crystal, system, method, kinetic energy of the O along the normal (at 4.76 fs) [eV], kinetic energy of the O along the normal (at 10.06 fs) [eV], kinetic energy of the O along the normal (at 15.3 fs) [eV], kinetic energy of the O along the normal (at 22.61 fs) [eV], kinetic energy of the O along the normal (at 31.05 fs) [eV], kinetic energy of the O along the normal (at 40.64 fs) [eV]
O/TiN(100) at a coverage of 8.4 atoms/nm² on the initially bare surface, "recoil ejection of O from the surface, outermost surface O, 2-fold coordinated to Ti, one run after a 11.04 eV kick straight out along the normal, lateral cell area 0.71 nm², 0 K", r2SCAN molecular dynamics, 9.72, 7.00, 4.97, 3.63, 2.63, 2.01